DFT results

Task: estimate the r2SCAN result for LaSc2Pd3 (P4/mmm).
Answer: DOS(E$_F$) 0.81 per eV per atom

Task: estimate the r2SCAN result for Co5 Ga6 Mn1 (Immm).
Answer: plasma frequency ω$_p$ 2.82 eV, Fermi-surface rms average of v$_F$ 3.53 ×10⁵ m/s, ρλ 24.2 ×10⁻¹⁶ Ω m², smallest intraband plasma frequency 1.50 eV, maximum Drude plasma frequency 3.99 eV and product of resistivity and electron mean free path along the most favourable axis 12.9 ×10⁻¹⁶ Ω m²

Task: estimate the r2SCAN result for Cl1 Lu1 O3 Se1 (Pnma).
Answer: mean atoms-in-molecules (AIM) basin volume for Lu 12.1 Å³, mean atoms-in-molecules (AIM) basin volume for Se 16.1 Å³, mean atoms-in-molecules (AIM) basin volume for Cl 32.2 Å³ and mean atoms-in-molecules (AIM) basin volume for O 15.4 Å³

Q: What does r2SCAN give for Cu2 In2 Pd1 Pt1 Ti2 (P$\bar{4}$m2)?
A: The lightness in the CIE L*a*b* color space is 71, the CIELAB a* is 2, the CIELAB b* (+ yellow, − blue) is -1 and the C* is 2.

Q: What does r²SCAN+rVV10 give for Au1 Rb2 Ta1 Te4 (Fddd)?
A: The Te 5s orbital occupancy per atom is 1.8, the tellurium 5s band centre (filled states only, valence band top at zero) is -11.13 eV, the Te 5p orbital occupancy per atom is 4.6 and the tellurium 5p band centre (filled states only, valence band top at zero) is -2.51 eV.

Q: What does r2SCAN give for B2 Ru5 V1 W2 (P4/mbm)?
A: The formation enthalpy is -0.27 eV atom⁻¹.

Q: What does r2SCAN give for Cr3 Ga1 Se8 Ti1 (R3m)?
A: The net spin moment is 0.00 Bohr magnetons per atom.

Q: What does r2SCAN give for Ag5 Ga1 (C2/m)?
A: The compression modulus is 100 GPa.

Q: What does r²SCAN+rVV10 give for CaEu2AsCl3 (P4/mmm)?
A: The α$_s$ (opaque sample) is 83 %, the visible transmittance T$_{vis}$ at a film thickness of 10 nm is 75 %, the width of the hyperbolic region is 0.00 eV and the absorptive part ε$_2$ of the interband dielectric function averaged from 800 to 2500 nm is 3.1.

Q: What does r2SCAN give for Ag2 In1 Sr6 (Immm)?
A: The ρλ along the worst axis is 59.2 ×10⁻¹⁶ Ω m².

Q: What does r2SCAN give for Co3 Y2 (Cmce)?
A: The average volume per atom is 18.1 Å^3/atom.

Q: What does r2SCAN give for HfNi5 (Cmmm)?
A: The μ_0M_s is 0.19 T and the P(E$_F$) is -55 %.

Task: estimate the r2SCAN result for B1 Nb1 Ni1 (C2/m).
Answer: DOS(E$_F$) 0.40 per eV per atom

Task: estimate the r2SCAN result for TiTaMnCo (P4mm).
Answer: ε$_1$ at 633 nm 17 and imaginary part of the dielectric constant at a wavelength of 633 nm 28

Q: What does r²SCAN+rVV10 shifted to the HSE06 gap give for C26H20B2Br2N4O4 (P-1)?
A: The index of refraction at 40° to the b-axis for a wavelength of 589 nm is 1.60, the RI at 589 nm (44° from the c axis) is 2.17 and the refractive index at 589 nm for light polarized at 48° to a is 2.69.

Q: What does r2SCAN give for Ga5 Lu3 (Pnma)?
A: The Lu 5d orbital occupancy per atom is 2.2, the Lu 5d-band center vs. E$_F$ (occupied states) is -2.34 eV, the Lu 4f orbital occupancy per atom is 14, the Lu 4f-band center vs. E$_F$ (occupied states) is -4.87 eV, the Ga 4s orbital occupancy per atom is 1.0 and the Ga 4s-band center vs. E$_F$ (occupied states) is -6.41 eV.